Calculated properties

1. rhombohedral Sc<sub>4</sub>Rh<sub>2</sub>NiGa (space group R-3m, #166), (10-10)-oriented surface, 5.2 Å thin film: r2SCAN meta-GGA mean nearest-neighbor separation 2.589 angstrom, extent of the slab's atomic coordinates along the surface normal 4.041 angstrom, shortest interatomic distance 2.490 angstrom
2. YScTe (space group P4/nmm), (100) surface, 12.6 Å film: r2SCAN meta-GGA mean nearest-neighbor separation 3.059 angstrom, extent of the slab's atomic coordinates along the surface normal 10.94 angstrom, shortest interatomic distance 3.005 angstrom
3. tetragonal InP (indium(III) phosphide) (space group P4<sub>2</sub>/mnm, #136), (100)-oriented surface, 10.8 Å thin film: HSE06 hybrid DFT mean nearest-neighbor separation 2.508 angstrom, extent of the slab's atomic coordinates along the surface normal 8.565 angstrom, shortest interatomic distance 2.456 angstrom
4. Ba2IrO3 (space group Immm), (001) surface, 13.3 Å film: r2SCAN meta-GGA mean nearest-neighbor separation 2.250 angstrom, extent of the slab's atomic coordinates along the surface normal 10.87 angstrom, shortest interatomic distance 1.942 angstrom
5. Pt2GeBi (space group Pbcm), (100) surface, 7.8 Å film: r2SCAN meta-GGA mean nearest-neighbor separation 2.569 angstrom, extent of the slab's atomic coordinates along the surface normal 6.207 angstrom, shortest interatomic distance 2.454 angstrom
6. Ba<sub>2</sub>CoN<sub>2</sub>, (001) slab, ca. 13 Å thick, in the ordered crystal's own setting, outermost N sites occupied by C: DFT (PBEsol) mean nearest-neighbor separation 2.148 angstrom, vertical height h between the lowest and highest atoms 10.16 angstrom, d<sub>NN</sub> between a substituted site and the rest of the film 1.674 angstrom
7. orthorhombic Cu<sub>2</sub>O<sub>3</sub> (dicopper trioxide) (space group Fdd2, #43), (010)-oriented surface, 8.9 Å thin film: HSE06 hybrid DFT mean nearest-neighbor separation 1.776 angstrom, extent of the slab's atomic coordinates along the surface normal 7.630 angstrom, shortest interatomic distance 1.740 angstrom
8. Ag3Cd2BiO6 (space group C2/m), (010) surface, 5.1 Å film: r2SCAN meta-GGA mean nearest-neighbor separation 2.092 angstrom, extent of the slab's atomic coordinates along the surface normal 3.163 angstrom, shortest interatomic distance 2.014 angstrom
9. Y2Zn6Ge3 (space group P-62m), (10-10) surface, 6.5 Å film: r2SCAN meta-GGA mean nearest-neighbor separation 2.594 angstrom, extent of the slab's atomic coordinates along the surface normal 5.067 angstrom, shortest interatomic distance 2.460 angstrom
10. tetragonal In<sub>2</sub>Ga<sub>3</sub>As<sub>4</sub>Sb (space group I-4m2, #119), (100)-oriented surface, 8.4 Å thin film: r2SCAN meta-GGA mean nearest-neighbor separation 2.520 angstrom, extent of the slab's atomic coordinates along the surface normal 7.402 angstrom, shortest interatomic distance 2.425 angstrom
11. tetragonal BaPtIn<sub>3</sub> (space group P4/nmm, #129), (100)-oriented surface, 9.6 Å thin film: r2SCAN meta-GGA mean nearest-neighbor separation 2.919 angstrom, extent of the slab's atomic coordinates along the surface normal 7.865 angstrom, shortest interatomic distance 2.661 angstrom
12. rhombohedral SrPdF<sub>6</sub> (space group R-3m, #166), (11-20)-oriented surface, 14.5 Å thin film: HSE06 hybrid DFT mean nearest-neighbor separation 1.991 angstrom, extent of the slab's atomic coordinates along the surface normal 13.64 angstrom, shortest interatomic distance 1.886 angstrom
13. BaSnCuSe3, (001) film, about 9 Å thick (on the ordered crystal's own axes), with S for the outermost Se: DFT (PBEsol) mean nearest-neighbor separation 2.598 angstrom, vertical height h between the lowest and highest atoms 5.881 angstrom, d<sub>NN</sub> between a substituted site and the rest of the film 2.232 angstrom
14. tetragonal Cs<sub>2</sub>AgAuCl<sub>2</sub>Br<sub>4</sub> (space group I4/mmm, #139), (100)-oriented surface, 7.5 Å thin film: HSE06 hybrid DFT mean nearest-neighbor separation 2.646 angstrom, extent of the slab's atomic coordinates along the surface normal 7.428 angstrom, shortest interatomic distance 2.346 angstrom
15. PtSiS, (100) slab, ca. 9 Å thick, outermost sulfur exchanged for tellurium: DFT (PBEsol) mean nearest-neighbor separation 2.273 angstrom, vertical height h between the lowest and highest atoms 8.201 angstrom, d<sub>NN</sub> between a substituted site and the rest of the film 2.585 angstrom
16. monoclinic Mo<sub>5</sub>S<sub>7</sub>SeTe<sub>2</sub> (space group Cm, #8), two-dimensional crystal, 1L: r2SCAN+D3(BJ) mean nearest-neighbor separation 2.446 angstrom, vertical height h between the lowest and highest atoms 4.014 angstrom, cell length a 3.256 angstrom, lattice parameter b 28.00 angstrom
17. monoclinic SrGaTaO<sub>5</sub> (space group C2/c, #15), (110)-oriented surface, 10.4 Å thin film: HSE06 hybrid DFT mean nearest-neighbor separation 1.916 angstrom, extent of the slab's atomic coordinates along the surface normal 8.763 angstrom, shortest interatomic distance 1.797 angstrom
18. trigonal GaAlNP (space group P3m1, #156), (11-20)-oriented surface, 7.0 Å thin film: DFT (PBEsol) mean nearest-neighbor separation 1.973 angstrom, extent of the slab's atomic coordinates along the surface normal 6.345 angstrom, shortest interatomic distance 1.802 angstrom
19. Mg4La2IrRh (space group Amm2), (010) surface, 10.4 Å film: r2SCAN meta-GGA mean nearest-neighbor separation 2.710 angstrom, extent of the slab's atomic coordinates along the surface normal 8.522 angstrom, shortest interatomic distance 2.390 angstrom
20. tetragonal Hf<sub>5</sub>N<sub>4</sub> (space group I4/m, #87), (101)-oriented surface, 11.5 Å thin film: r2SCAN meta-GGA mean nearest-neighbor separation 2.156 angstrom, extent of the slab's atomic coordinates along the surface normal 10.39 angstrom, shortest interatomic distance 2.064 angstrom
21. tetragonal ordered In<sub>0.8</sub>Ga<sub>0.2</sub>As (space group I-4, #82), (100)-oriented surface, 9.5 Å thin film: r2SCAN meta-GGA mean nearest-neighbor separation 2.615 angstrom, extent of the slab's atomic coordinates along the surface normal 8.309 angstrom, shortest interatomic distance 2.491 angstrom
22. BeP2 (space group C2/c), (001) surface, 3.7 Å film: r2SCAN meta-GGA mean nearest-neighbor separation 2.161 angstrom, extent of the slab's atomic coordinates along the surface normal 2.995 angstrom, shortest interatomic distance 2.112 angstrom
23. orthorhombic SrCuZn<sub>3</sub> (space group Cmcm, #63), (100)-oriented surface, 9.0 Å thin film: r2SCAN meta-GGA mean nearest-neighbor separation 2.620 angstrom, extent of the slab's atomic coordinates along the surface normal 8.661 angstrom, shortest interatomic distance 2.423 angstrom
24. Zr2ZnSi (space group Amm2), (010) surface, 5.7 Å film: r2SCAN meta-GGA mean nearest-neighbor separation 2.592 angstrom, extent of the slab's atomic coordinates along the surface normal 3.822 angstrom, shortest interatomic distance 2.438 angstrom